Simulation summary

hcp europium (P6_3/mmc, hexagonal) by r²SCAN -> absorption of a small sphere in water (400 to 700 nm) 27 μm²/μm³, absorption of a small sphere in water (700 to 1350 nm) 7.0 μm²/μm³
La2Ir4Ge3As (P-4m2, tetragonal) by r²SCAN -> absorption of a small sphere in water (400 to 700 nm) 16 μm²/μm³, absorption of a small sphere in water (700 to 1350 nm) 5.8 μm²/μm³
intermetallic PtCuAgIn (F-43m, cubic) by r²SCAN -> absorption of a small sphere in water (400 to 700 nm) 36 μm²/μm³, absorption of a small sphere in water (700 to 1350 nm) 1.4 μm²/μm³
HoPt2In (P63/mmc) by r²SCAN -> absorption of a small sphere in water (400 to 700 nm) 22 μm²/μm³, absorption of a small sphere in water (700 to 1350 nm) 5.8 μm²/μm³
InGa2 (Imma) by r²SCAN -> absorption of a small sphere in water (400 to 700 nm) 4.3 μm²/μm³, absorption of a small sphere in water (700 to 1350 nm) 1.3 μm²/μm³
Y2ScZrO (P4/mmm) by r²SCAN -> absorption of a small sphere in water (400 to 700 nm) 20 μm²/μm³, absorption of a small sphere in water (700 to 1350 nm) 6.2 μm²/μm³
vanadium rhodium germanide (V12RhGe3) (Pmmm, orthorhombic) by r²SCAN -> absorption of a small sphere in water (400 to 700 nm) 11 μm²/μm³, absorption of a small sphere in water (700 to 1350 nm) 3.0 μm²/μm³
intermetallic La6Zn5Sn (Cmmm, orthorhombic) by r²SCAN -> absorption of a small sphere in water (400 to 700 nm) 18 μm²/μm³, absorption of a small sphere in water (700 to 1350 nm) 4.5 μm²/μm³
intermetallic LaYPt4Sn2 (P-6m2, hexagonal) by r²SCAN -> absorption of a small sphere in water (400 to 700 nm) 21 μm²/μm³, absorption of a small sphere in water (700 to 1350 nm) 7.7 μm²/μm³
SrPd8Zn4 (I4/mmm) by r²SCAN -> absorption of a small sphere in water (400 to 700 nm) 18 μm²/μm³, absorption of a small sphere in water (700 to 1350 nm) 6.1 μm²/μm³
Mg6PtSn2 (Immm) by r²SCAN -> absorption of a small sphere in water (400 to 700 nm) 18 μm²/μm³, absorption of a small sphere in water (700 to 1350 nm) 6.6 μm²/μm³
Mg4CdIn3 (P4/mmm) by r²SCAN -> absorption of a small sphere in water (400 to 700 nm) 6.4 μm²/μm³, absorption of a small sphere in water (700 to 1350 nm) 2.3 μm²/μm³
intermetallic Sc2HfPd3 (Cmmm, orthorhombic) by r²SCAN -> absorption of a small sphere in water (400 to 700 nm) 29 μm²/μm³, absorption of a small sphere in water (700 to 1350 nm) 6.7 μm²/μm³
vanadium tungsten chromium boride (VW3Cr2B4) (Amm2, orthorhombic) by r²SCAN -> absorption of a small sphere in water (400 to 700 nm) 13 μm²/μm³, absorption of a small sphere in water (700 to 1350 nm) 4.1 μm²/μm³
Ba3Au2Zn3 (Cmcm) by r²SCAN -> absorption of a small sphere in water (400 to 700 nm) 38 μm²/μm³, absorption of a small sphere in water (700 to 1350 nm) 5.6 μm²/μm³
intermetallic YCuGa3 (I4mm, tetragonal) by r²SCAN -> absorption of a small sphere in water (400 to 700 nm) 11 μm²/μm³, absorption of a small sphere in water (700 to 1350 nm) 4.6 μm²/μm³
LaMgPtAl (Cmc21) by r²SCAN -> absorption of a small sphere in water (400 to 700 nm) 17 μm²/μm³, absorption of a small sphere in water (700 to 1350 nm) 5.9 μm²/μm³
intermetallic Ti3TaRh4 (Pmma, orthorhombic) by r²SCAN -> absorption of a small sphere in water (400 to 700 nm) 12 μm²/μm³, absorption of a small sphere in water (700 to 1350 nm) 4.9 μm²/μm³
Ta4AlC3 MAX phase by r²SCAN -> absorption of a small sphere in water (400 to 700 nm) 10 μm²/μm³, absorption of a small sphere in water (700 to 1350 nm) 3.7 μm²/μm³
intermetallic BaPt4Au8 (I4/mmm, tetragonal) by r²SCAN -> absorption of a small sphere in water (400 to 700 nm) 19 μm²/μm³, absorption of a small sphere in water (700 to 1350 nm) 5.7 μm²/μm³
intermetallic LaMg7Ag5 (Imm2, orthorhombic) by r²SCAN -> absorption of a small sphere in water (400 to 700 nm) 25 μm²/μm³, absorption of a small sphere in water (700 to 1350 nm) 3.0 μm²/μm³
intermetallic La3Rh7Cu2 (R-3m, rhombohedral) by r²SCAN -> absorption of a small sphere in water (400 to 700 nm) 13 μm²/μm³, absorption of a small sphere in water (700 to 1350 nm) 3.5 μm²/μm³
yttrium iridium phosphide (YIr3P) (I4mm, tetragonal) by r²SCAN -> absorption of a small sphere in water (400 to 700 nm) 14 μm²/μm³, absorption of a small sphere in water (700 to 1350 nm) 3.6 μm²/μm³
BaAg6Bi2 (P4/mmm) by r2SCAN+rVV10 -> absorption of a small sphere in water (400 to 700 nm) 15 μm²/μm³, absorption of a small sphere in water (700 to 1350 nm) 9.2 μm²/μm³